Computed values

We ran optB86b-vdW on neutral Zn_Au (site 5 of 5) in Au12AgZn3 [P4/mmm] (32-atom host supercell) and found that its density of states within about 0.4 eV of the Fermi level is 0.299 states/eV per atom.
We ran r2SCAN on Sc3RhGaAl2Ge2 [Amm2] and found that its theoretical band gap is 0.00 eV.
We ran HISS on Sc2Rh4Ag2B [I4/mmm] and found that its theoretical band gap is 0.00 eV.
When Si substituting for Ru in RuB2 [Pmmn] (1 in 8) is calculated with r2SCAN+SOC, the density of states within about 0.4 eV of the Fermi level is 0.242 states/eV per atom.
We ran HSE12s on the (100) facet of CoAl2TeO8 [Cmmm] (film thickness 9.2 Å) (remark: doubtful) and found that its electron affinity is 6.20 eV.
When Cd substituting for Au in Y2Au [Pnma] (1 in 8) is calculated with r2SCAN, the substitution energy is 1.44 eV.
We ran HSE12 on cubic CrN (remark: not the ground state) and found that its magnetic moment is 1.49 μB per atom.
We ran r2SCAN on Hf_La (13-fold site) in La3Zn2 [I4/mmm] (1 out of 15) and found that its substitution energy is 0.84 eV.